Computed values

When the reaction SiCl* → Cl* + Si* on Ru/Si-terminated CsCl-type RuSi(110) precovered with 6.2 P per nm² (0.97 nm² cell) is calculated with rev-vdW-DF2 (remark: the barrier may be too high, as the path starts above the reactants' lowest state; the surface itself rearranges), the breaking Si-Cl bond distance at the TS is 2.97 Å, the absolute value of the transition-state imaginary frequency, frozen slab is 87 cm^-1, the net charge on the adsorbate at the saddle point (Bader partitioning) is -0.10 e and the ΔE_ZPE‡ for the forward reaction is -0.04 eV.

We ran collision-limit rate theory on CCSD(T)//ωB97X-D3(BJ) on the gas-phase reaction AlCl3 + CH3CH2OH → Al(CH3CH2O)Cl2 + HCl (remark: the same calculation in ωB97M-V missed its lab check on rates; no saddle was found, and the real rate may be far lower; the pair may be trapped as a complex) and found that its upper bound on log10 k_HPL at 100 °C (k in cm³/molecule/s) is -11.5, its upper bound on log10 k_HPL at 200 °C (k in cm³/molecule/s) is -11.1, its upper bound on log10 k_HPL at 300 °C (k in cm³/molecule/s) is -10.9 and its upper bound on log10 k_HPL at 400 °C (k in cm³/molecule/s) is -10.8.

When the reaction CH2CNH* → CH2CN* + H* on Al/Cu-terminated η2-CuAl(001) (axes b < c < a) is calculated with r2SCAN+rVV10//rev-vdW-DF2 (remark: the same calculation in rev-vdW-DF2 missed its lab check), the activation energy (Ea) relative to the adsorbed reactant state is 1.66 eV and the saddle-point energy with respect to the gaseous reactant is -1.25 eV.

We ran LAK on r2SCAN geometries on an In atom (bonded to 6 O; 2.47 Å from the defect) at an O vacancy with one H 6.8 Å away (charge +1; as H on metal; the missing O was bonded to 2 In, 1 Ga and 1 Zn; the metals nearest to the vacant site are Zn at 1.9 Å, In at 1.9 Å, Ga at 2.3 Å, In at 2.5 Å and In at 3.4 Å) in amorphous phase of In-Ga-Zn-O with 3:2:1 cation stoichiometry (remark: such values missed their lab check, which had only other elements; a learned potential made the glass; includes a lasting rearrangement of the glass) and found that its C_Q(¹¹⁵In) is 186 MHz.

We ran DFT (r2SCAN) on the polar Pca2₁ phase of HfO2 with 3.12 cat.% Ca and 3.12 cat.% W (stress-free, one quasi-random Hf30CaWO64 cell) and found that its mean static dielectric constant at fixed strain is 22.6, its ε11^S (static, a = long axis) is 19.9, its static dielectric constant along b at fixed strain is 24.5 and its polar-axis (c) static dielectric constant, strain-clamped is 23.3.

When the band of the in-plane vibration of H bonded to three Ru (the lower in wavenumber of 2 such; one mode per cell) at the reacting site after the step NMe2* → MeN=CH2* + H* (earlier: NMe2 is adsorbed alone) on clean Ru(0001) (1.0 nm² cell) is calculated with rev-vdW-DF2 (remark: such values missed their lab check in r2SCAN+rVV10; the product may have lower forms), the harmonic frequency is 782 cm^-1.

We ran HSE06 on r2SCAN geometries on R3m-phase InGaZnO4 doped on the In site at Ta/(Ta + In) = 25 at.% (3.1×10²¹ Ta atoms/cm³) (crystal with Ga and Zn in separate layers, periodic array of neutral dopants, at the undoped r2SCAN lattice, no spin-orbit coupling) (remark: not checked against measurements; unreliable, as the coarse k-mesh may polarize the carriers falsely) and found that its energy of the minority-spin valence band edge relative to the majority-spin edge is -0.001 eV and its conduction band edge spin splitting (minority minus majority) is 0.170 eV.

When orthorhombic nickel trialuminide (Pnma) (cementite-type structure, axes c < a < b, in tension along [100], other stresses relaxed) is calculated with RPBE, the σ_true at 1% tensile strain is 1.34 GPa, the σ_true at 2.5% tensile strain is 3.48 GPa, the σ_true at 5% tensile strain is 6.90 GPa, the σ_true at 7.5% tensile strain is 9.37 GPa, the σ_true at 10% tensile strain is 10.6 GPa and the σ_true at 11.4% tensile strain is 10.6 GPa.

We ran rev-vdW-DF2//r2SCAN+rVV10 on the reaction Sn(OCH3)* + F* + Si(CH3)3(OCH3)(g) → Sn(OCH3)2* + SiF(CH3)3(g) at a top Sn atom (originally bonded to 5 O and 1 F) on fluorinated rutile SnO2(110) slab with 9.3 surface F per nm² (1.29 nm² cell) (remark: not checked against measurements; a state may be metastable; its electronic state is in doubt; sensitive to the slab's thickness) and found that its reaction energy of the ligand uptake step is 1.08 eV.

When N on O's site next to Si on Hf's site in HfSiO4 (I41/amd) (charge -2, spin 1/2, about C1 symmetry, nucleus: Si with 1 N at 1.68 Å and 2 O at 1.77 to 1.79 Å, part of the defect and with the most spin) is calculated with DD-PBE0 on HSE06 geometries (remark: the isotropic part lacks core polarization), the ²⁹Si isotropic hyperfine coupling constant is -2104 MHz and the axial component b of the ²⁹Si hyperfine tensor (A∥ = a + 2b) is -59.6 MHz.

When the reaction Mo(NH3)I3* → Mo(NH2)I3* + H* on Mo/N-terminated β-Mo2N(001) is calculated with harmonic transition-state theory on rev-vdW-DF2 (remark: this method missed its lab check on barriers; the program warned about an electronic state; close to its periodic image, so may depend on the cell's size; only an estimate, as no saddle converged), the log10 of the reverse rate constant in s⁻¹ at 300 °C, per site at unit coverages is -3.9.

We ran r2SCAN on HSE06 geometries on a pair made of a N-on-O substitution and a Ga-on-In substitution in c-indium oxide (charge +3, spin 1, on the In site with 6 O at a mean 2.19 Å, about C1 symmetry, nucleus: In with 6 O at 2.09 to 2.48 Å, 3.36 Å from the atom with the most spin) (remark: the ground state is unsure; the isotropic part lacks core polarization) and found that its ¹¹⁵In isotropic hyperfine constant is 5.58 MHz and its axial hyperfine parameter b for indium-115 (with A∥ = a + 2b) is 2.83 MHz.

When the ligand transfer O* + PCl3 → O-PCl2* + Cl*, which hands Cl to a top Ti atom (originally bonded to 5 O) on bare rutile TiO2(110) (1.15 nm² cell) is calculated with transition-state theory on HSE06-D3(BJ)//r2SCAN+rVV10 (remark: not checked against measurements; a higher saddle may lie on the way; a lower path may exist; a spin crossing wasn't calculated; its electronic state is in doubt; other bonds change too; sensitive to the slab's thickness; the saddle covers only a later part of the step), the log10 r (r in s⁻¹ per free site) from the gas phase at 1 Torr, 250 °C is 3.7 and the log10 r (r in s⁻¹ per free site) from the gas phase at 1 Torr, 350 °C is 2.9.

We ran DFT (PBEsol) on MgO:Be (rock salt, 4 Be_Mg in 16 f.u.) (one quasi-random cell, (111) film clamped to the lattice of VN, space group P1, pseudocubic axes a ≤ b ≤ c) (remark: not checked against measurements; for one orientation of the dopants; the film keeps a shear from its dopants' order; includes local shifts around the defects) and found that its P_ionic from formal oxidation states is 35.4 μC/cm².

We ran r2SCAN+rVV10 on the etch step *OH + *OH → *O + H2O(g) (H2O forming from OH and a neighbouring OH; once the site has reacted with 2 HBr) on bare monoclinic WO3(001) (1.08 nm² cell) (remark: the initial surface may have a lower form) and found that its change in zero-point energy from initial state to transition state is -0.08 eV and its zero-point energy correction to the reaction energy, products separated is -0.08 eV.

When interstitial Co in wurtzite AlN (P63mc) (charge +1, 2 unpaired electrons, no free-carrier scattering, 1e20 defects/cm³, averaged over directions) is calculated with r2SCAN + T-matrix and Boltzmann transport (remark: this method missed its lab check on dopants that give free carriers; the defect's scattering is probably a little low; leaves out scattering by the defect's spin or reorientation), the lattice thermal conductivity κL at 200 K is 230 W m⁻¹ K⁻¹, the lattice thermal conductivity κL at 400 K is 120 W m⁻¹ K⁻¹ and the lattice thermal conductivity κL at 600 K is 84.7 W m⁻¹ K⁻¹.

When an ordered monolayer of the phosphonic acid C11H25O3P (R-PO(OH)2 → RPO3H* + ½ H2, R = undecyl) on clean Ta(110) (4.35 molecules per nm², 1 per cell) is calculated with optB88-vdW on rev-vdW-DF2 geometries (remark: not checked against measurements; noisy by about 0.05 eV), the work function of the unfunctionalized surface is 4.99 eV.

When a Zn atom (bonded to 3 O; to 4 O without the defect; 2.26 Å from the defect) at interstitial H (charge -1; as a hydroxyl; nearest metals Zn at 2.3 Å, Zn at 2.4 Å, Zn at 2.6 Å, Ga at 2.6 Å and Zn at 2.6 Å) in amorphous Ga-Zn oxide (Ga:Zn = 1:5) is calculated with DFT (r2SCAN) (remark: such values missed their lab check; a learned potential made the glass; metals trap two of the electrons, and in HSE06 such forms are almost never as stable as charge +1; includes a lasting rearrangement of the glass), the ⁶⁷Zn quadrupolar coupling constant C_Q is 17.6 MHz and the EFG asymmetry parameter η is 0.62.

We ran hybrid DFT (HSE06) on an Os-on-Ti substitution in tetragonal strontium titanate (charge 0, spin 1, about C1 symmetry, nucleus: Ti with 6 O at 1.89 to 2.02 Å, 3.94 Å from the atom with the most spin) (remark: hardly checked against measurements for such a metal; some of the distortion may be the host's own) and found that its principal titanium-47 hyperfine parameter closest to zero is 0.92 MHz, its intermediate-magnitude principal value of the ⁴⁷Ti hyperfine tensor is 1.11 MHz, its principal value of A(⁴⁷Ti) with the largest magnitude is 1.16 MHz and its core-polarization (CP) term of the ⁴⁷Ti contact hyperfine interaction is 0.41 MHz.

We ran RPBE on F diffusion along the Σ13 (510)[001] symmetric tilt grain boundary in bcc Mo (remark: the same calculation in r2SCAN missed its lab check) and found that its ΔE_sub of F relative to the most stable F state there is 0.07 eV and its excess energy of F on an interstitial site over the most favorable F configuration there is 0.00 eV.

We ran rev-vdW-DF2 on the reaction AlH3(N(CH3)3)* → AlH3* + N(CH3)3* on Al/Ni-terminated NiAl(110) precovered with 2.1 PF3 per nm² (0.94 nm² cell) (remark: this method missed its lab check on clean surfaces' barriers; only an estimate, as no saddle converged; the clean surface's value is doubtful) and found that its ΔETS relative to the clean surface (gas-phase reference for both) is -0.12 eV.

We ran DFT (r2SCAN) on an O atom (bonded to 1 Ga and 3 Zn; to 1 Ga and 2 Zn without the defect; 2.79 Å from the defect) at interstitial H (charge -1; as a hydroxyl; nearest metals Zn at 2.2 Å, Zn at 2.4 Å, Zn at 2.5 Å, Zn at 2.6 Å and Zn at 2.7 Å) in amorphous gallium zinc oxide with an atomic Ga:Zn ratio of 1:2 (remark: such values missed their lab check; a learned potential made the glass; metals trap two of the electrons, and in HSE06 such forms are almost never as stable as charge +1; includes a lasting rearrangement of the glass) and found that its oxygen-17 quadrupolar coupling C_Q is -3.29 MHz and its EFG asymmetry parameter η is 0.51.

When a pair made of an interstitial F atom and an Al-on-Si substitution in 4H-silicon carbide (in its lowest form at each charge) is calculated with DD-r2SCAN (remark: the pair may not be bound; its two charges lie on unlike sites or axes; not checked against measurements), the transition level (0/2−) above Ev is 1.73 eV, the pressure dependence of the (0/-2) level above EV, d(ET − EV)/dP is 0 meV/GPa and the linear pressure coefficient of E_CBM − ε(0/-2) is 3 meV/GPa.

When the reaction O-Mn(EtCp)* + H2S → O-Mn(SH)* + EtCpH (co-reactant's ligand exchange; following O-H* + Mn(EtCp)2 → O-Mn(EtCp)* + EtCpH; the grafted Mn is bonded to one O and one OH of the surface) on SiO2(101) surface (α-cristobalite) bearing 4.9 OH/nm² as single silanols (1.63 nm² cell) is calculated with r2SCAN+rVV10 (remark: not checked against measurements), the adsorption energy before reaction (negative if bound) is -0.51 eV, the reaction energy from separated reactants to separated products is 0.21 eV, the reaction energy ΔE, separated reactants → separated products, at the most favorable site found is 0.00 eV, the reaction energy from separated reactants to adsorbed products, before desorption is -0.65 eV and the product desorption energy is 0.86 eV.